We ran DFT (PBE) on HfNb3WC5 (space group R3m) and found that its formation energy from the elements is -0.57 eV atom⁻¹. We ran DFT (PBEsol) on Zn2Sc3AlO8 (space group No. 166) and found that its formation energy from the elements is -2.89 eV atom⁻¹. We ran DFT-LDA on Sr2H3NO6 (space group P-62m) (remark: doubtful: it includes the strain energy of another functional's geometry) and found that its formation energy from the elements is -1.89 eV atom⁻¹. When K2TiWO6 (space group No. 38) is calculated with r2SCAN meta-GGA, the formation energy from the elements is -2.60 eV atom⁻¹. When SrCaF4 (space group No. 166) is calculated with DFT-LDA (remark: doubtful: it includes the strain energy of another functional's geometry), the formation energy from the elements is -4.15 eV atom⁻¹. We ran LAK on Hf3TiO8 (space group P2/m) (remark: doubtful: it includes the strain energy of another functional's geometry) and found that its formation energy from the elements is -3.79 eV atom⁻¹. We ran r²SCAN+SOC on SnPb3C2Ge2 (space group No. 156) (remark: doubtful: it includes the strain energy of another functional's geometry) and found that its formation energy from the elements is 0.93 eV atom⁻¹. We ran PET-MAD-S 1.6 (machine-learned potential) on w-BN (space group P63mc) and found that its formation energy from the elements is -1.34 eV atom⁻¹. When it is measured, the formation enthalpy is -262 kJ/mol (w-BN (wurtzitic), 298 K, derived from measured w-BN to h-BN transformation enthalpy, differential scanning calorimetry). We ran PET-OMat-S (machine-learned potential) on CaHfCu10 (space group No. 191) and found that its formation energy from the elements is -0.06 eV atom⁻¹. When Hg2Zn3O5 (space group R3m) is calculated with PBE+D3(BJ) (remark: doubtful: it includes the strain energy of another functional's geometry), the formation energy from the elements is -0.88 eV atom⁻¹. We ran DFT (PBE) on IrCu (space group No. 123) and found that its formation energy from the elements is 0.28 eV atom⁻¹. We ran DFT (PBE) on Al4TaC4 (space group No. 164) and found that its formation energy from the elements is -0.22 eV atom⁻¹. We ran PBE+U on Mg17Gd6Sn6C (space group No. 225) and found that its formation energy from the elements is -0.23 eV atom⁻¹. We ran AM05 on TaNi3Cu3Ga (space group Pmmm) and found that its formation energy from the elements is -0.08 eV atom⁻¹. We ran PET-OMAD-S+D3(BJ) (machine-learned potential) on Cd5SSe2Te2 (space group No. 44) and found that its formation energy from the elements is -0.42 eV atom⁻¹. We ran PET-MAD-S 1.6 (machine-learned potential) on CdHgZnTe3 (space group No. 156) and found that its formation energy from the elements is -0.44 eV atom⁻¹.